The reaction O-H* + Mo(PhEt)2 → O-Mo(PhEt)(PhEt·H)* (Mo(PhEt)2 = bis(ethylbenzene)molybdenum) on amorphous SiO2 after drying, with exposed, strained Si and a free OH coverage of 1.4 per nm² (1.45 nm² surface unit cell) was studied in HSE06-D3(BJ)//r2SCAN+rVV10 (remark: r2SCAN+rVV10 missed its lab check on barriers; a lower path may exist; one patch of a glass that a learned potential made; the slab has a lower form), where its barrier height measured from the adsorbed state equals 1.70 eV and its ETS − E(separated reactants) equals 0.57 eV. Within r2SCAN+rVV10, bis(hexafluoroacetylacetonato)copper adsorbed on a full inhibitor layer of aniline (bound by aniline → C6H6N* + ½ H2; 5.4 per nm²), less one molecule per cell, on Cu (111), bare (1.48 nm² surface unit cell) (remark: not checked against measurements; crowded by its periodic images) is found to have a non-dissociative adsorption energy (negative if bound) of -0.96 eV. Within r2SCAN+rVV10, the reaction [C4H6O2]H* + RuO4 → [C4H6O2]ORuO2(OH)* at a full inhibitor layer of butanoic acid (bound by nPrCOOH → C4H7O2* + ½ H2; 6.3 per nm²) on Ru (0001), bare (1.57 nm² surface unit cell) (remark: an unconfirmed saddle) is found to have a H–O distance between the reacting atoms in the transition state of 1.07 angstrom, a C–O distance between the reacting atoms in the transition state of 2.20 angstrom and a C–H distance between the reacting atoms in the transition state of 1.60 angstrom. The reaction Ru(EtCp)2 → C14H17Ru* + H* (by C-H scission; Ru(EtCp)2 = bis(ethylcyclopentadienyl)ruthenium) at a full inhibitor layer of aniline (bound by aniline + OH* → C6H6N* + H2O; 2.7 per nm²), less one molecule per cell, on amorphous MoO3 with 4.1 OH/nm² (model of the native oxide on Mo) (supercell area 1.46 nm², p_gas = 10 Pa) was studied in transition-state theory on r2SCAN+rVV10 (remark: not checked against measurements; a structure isn't fully relaxed; from a constrained structure, not a true saddle; one patch of a glass that a learned potential made; the product can fall back, so it assumes a further step that takes 1 s; with estimated vibrations), where its log10 of the net rate per site in s⁻¹ at 150 °C, ignoring competing reactions equals -11.0, its log10 of the net rate per site in s⁻¹ at 250 °C, ignoring competing reactions equals -11.6 and its log10 of the net rate per site in s⁻¹ at 350 °C, ignoring competing reactions equals -11.9. The reaction C3H9Si* → CH3* + C2H6Si* at a full inhibitor layer of chlorotrimethylsilane (bound by SiMe3Cl → SiC3H9* + Cl*; 2.0 per nm²) on Mo (110), bare (1.54 nm² surface unit cell) was studied in transition-state theory on optB88-vdW//r2SCAN+rVV10 (remark: r2SCAN+rVV10 missed its lab check on layers' densities and losses; faster ways of decomposing weren't searched; the product can fall back, so it assumes a further step that takes 1 s; the products may lie far above their lowest places; with estimated vibrations), where its log10 of the net rate per site in s⁻¹ at 150 °C, ignoring competing reactions equals -0.7, its log10 of the net rate per site in s⁻¹ at 250 °C, ignoring competing reactions equals -0.6, its log10 of the net rate per site in s⁻¹ at 350 °C, ignoring competing reactions equals -0.6 and its log10 of the net rate per site in s⁻¹ at 450 °C, ignoring competing reactions equals -0.6. Within rev-vdW-DF2//r2SCAN+rVV10, the reaction Mo(cht)(CO)3 → C10H7MoO3* + H* (by C-H scission, on the surface's metal atoms; Mo(cht)(CO)3 = tricarbonyl(cycloheptatriene)molybdenum) on bare cubic TaN(100), distorted (1.54 nm² cell) (remark: r2SCAN+rVV10 missed its lab check on barriers; a structure isn't fully relaxed; its electronic state is in doubt; the ideal slab's distortion is peculiar to this cell) is found to have an ETS − E(separated reactants) of -2.27 eV. Within ωB97M-V//r2SCAN+rVV10, the reaction O-H* + MoO2(acac)2 → O-MoO2(acac)* + Hacac (MoO2(acac)2 = bis(acetylacetonato)dioxomolybdenum) at a full inhibitor layer of bis(dimethylamino)dimethylsilane (bound by SiMe2(NMe2)2 + H* → SiC4H12N* + C2H7N; 1.8 per nm²) on amorphous Al2O3 with 7.2 OH per nm² (1.11 nm² cell) (remark: not checked against measurements; a higher saddle may lie on the way; an unconfirmed saddle; one patch of a glass that a learned potential made; the slab has a lower form) is found to have an ETS − E(separated reactants) of -0.07 eV. Within r2SCAN+rVV10, H2O adsorbed on a full inhibitor layer of butanoic acid (bound by nPrCOOH + OH* → C4H7O2* + H2O; 5.0 per nm²) on non-crystalline HfO2 with 6.7 surface OH groups per square nanometer (1.19 nm² surface unit cell) (remark: one patch of a glass that a learned potential made) is found to have a Δμ per cell on adsorption (positive for positive end outward) of 0.12 e Å, a shift in the adsorption energy due to zero-point vibrations of 0.12 eV and a ΔS_ads (harmonic, 250 °C, 1 bar) of -155 J/(mol K). HfCl4 adsorbed on a full inhibitor layer of (dimethylamino)trimethylsilane (bound by SiMe3(NMe2) + H* → SiC3H9* + C2H7N; 3.4 per nm²), less one molecule per cell, on OH- and H-passivated Si(100)-(2×1) with one of each on every dimer and the OH groups lined up on a single side of the row (1.18 nm² surface unit cell) was studied in ωB97M-V//r2SCAN+rVV10 (remark: not checked against measurements), where its non-dissociative adsorption energy (negative if bound) equals -1.21 eV. Within r2SCAN+rVV10, the reaction Ru(acac)3 → C15H20O6Ru* + H* (by C-H scission; Ru(acac)3 = tris(acetylacetonato)ruthenium) on disordered RuO2 layer on Ru(0001), with 3.8 OH per nm² (a model of ruthenium's native oxide) (1.57 nm² cell) (remark: one patch of a glass that a learned potential made) is found to have a dTS(H–O) of the bond formed in the reaction of 1.16 angstrom, a dTS(C–H) of the bond cleaved in the reaction of 1.46 angstrom and a lower bound on the magnitude of the imaginary vibrational frequency at the transition state of 1165 cm⁻¹. Within r2SCAN+rVV10, the reaction Y(MeCp)3 → Y(MeCp)2* + MeCp* (Y(MeCp)3 = tris(methylcyclopentadienyl)yttrium) on clean (100) surface of TiN (1.16 nm² surface unit cell) (remark: crowded by its periodic images) is found to have a smallest of the 5 scissile yttrium–carbon bond distances at the transition state of 3.11 angstrom, a longest yttrium–carbon distance in the transition state among the 5 such bonds broken in the reaction of 5.12 angstrom and a lower bound on the magnitude of the imaginary vibrational frequency at the transition state of 31 cm⁻¹. Within transition-state theory on optB88-vdW//r2SCAN+rVV10, dicarbonyl(cyclopentadienyl)cobalt adsorbed on a full inhibitor layer of aniline (bound by aniline → C6H6N* + ½ H2; 2.0 per nm²) on bare Co(0001) (1.47 nm² cell) (remark: not checked against measurements; the inhibitors move aside, over an unknown barrier; with estimated vibrations) is found to have an Arrhenius activation energy of molecular desorption at 250 °C of 0.82 eV, a log10 of the rate coefficient for molecular desorption in s⁻¹ at 150 °C of 7.4, a log10 of the rate coefficient for molecular desorption in s⁻¹ at 250 °C of 9.3 and a log10 of the rate coefficient for molecular desorption in s⁻¹ at 350 °C of 10.5. (1-ethyl-1,4-cyclohexadiene)(ethylbenzene)ruthenium adsorbed on amorphous InGaZnO4 with 6.9 OH per nm² (1.16 nm² cell, gas at 10 Pa) was studied in transition-state theory on r2SCAN+rVV10 (remark: not checked against measurements; crowded by its periodic images; one patch of a glass that a learned potential made; the slab has a lower form), where its log10(equilibrium coverage) of the molecularly adsorbed species at 250 °C, as a fraction of sites and with reactions neglected equals -3.4. The reaction Si-H* + GeCl4 → Si-GeCl3* + HCl on (2×1)-reconstructed Si0.5Ge0.5(100) with each dimer atom capped by one H (1.22 nm² surface unit cell) was studied in r2SCAN+rVV10 (remark: this method missed its lab check on barriers; one random arrangement of the alloy; other bonds change too), where its barrier height measured from the adsorbed state equals 1.61 eV and its ETS − E(separated reactants) equals 1.25 eV. Within transition-state theory on r2SCAN+rVV10, H2O adsorbed on a full inhibitor layer of isopropanol (bound by iPrOH → C3H7O* + ½ H2; 4.0 per nm²) on bare W(110) (1.48 nm² cell) (remark: this method missed its lab check on layers' densities and losses; includes a rearrangement of the surface) is found to have an Arrhenius activation energy of molecular desorption at 250 °C of 0.44 eV, a base-10 logarithm of the Arrhenius A factor for non-dissociative desorption in s⁻¹ at 250 °C of 16.3, a log10 of the rate coefficient for molecular desorption in s⁻¹ at 150 °C of 11.1, a log10 of the rate coefficient for molecular desorption in s⁻¹ at 250 °C of 12.1 and a log10 of the rate coefficient for molecular desorption in s⁻¹ at 350 °C of 12.8. HfCl4 adsorbed on a full inhibitor layer of trimethoxy(propyl)silane (bound by Si(nPr)(OMe)3 + H* → SiC5H13O2* + CH4O; 2.0 per nm²), less one molecule per cell, on amorphous WO3 with 4.1 × 10¹⁴ OH/cm² (model of W native oxide) (1.46 nm² surface unit cell) was studied in transition-state theory on optB88-vdW//r2SCAN+rVV10 (remark: not checked against measurements; one patch of a glass that a learned potential made; with estimated vibrations), where its Arrhenius activation energy of molecular desorption at 250 °C equals 1.60 eV, its log10 of the rate coefficient for molecular desorption in s⁻¹ at 150 °C equals -1.3, its log10 of the rate coefficient for molecular desorption in s⁻¹ at 250 °C equals 2.4 and its log10 of the rate coefficient for molecular desorption in s⁻¹ at 350 °C equals 4.9. The reaction Ru(tmm)(CO)3 → Ru(tmm)(CO)2* + CO (Ru(tmm)(CO)3 = tricarbonyl(trimethylenemethane)ruthenium) at a full inhibitor layer of butylphosphonic acid (bound by BuPO3H2 + OH* → PC4H10O3* + H2O; 4.7 per nm²) on non-crystalline Ta2O5 with 4.7 surface OH groups per square nanometer (supercell area 1.27 nm², p_gas = 10 Pa) was studied in transition-state theory on rev-vdW-DF2//r2SCAN+rVV10 (remark: not checked against measurements; a structure isn't fully relaxed; from a constrained structure, not a true saddle; one patch of a glass that a learned potential made; other bonds change too; the final products' energy is unknown; the inhibitors move aside, over an unknown barrier; the slab has a lower form; with estimated vibrations), where its log10 of the net rate per site in s⁻¹ at 150 °C, ignoring competing reactions equals -114.8, its log10 of the net rate per site in s⁻¹ at 250 °C, ignoring competing reactions equals -93.0 and its log10 of the net rate per site in s⁻¹ at 350 °C, ignoring competing reactions equals -78.2.